{"formula": "(001) NaO₂ surface", "sg": "Pa3̄", "case": "10.9 Å film", "xc": "rVV10", "E_vac − E_CBM [eV]": 3.41}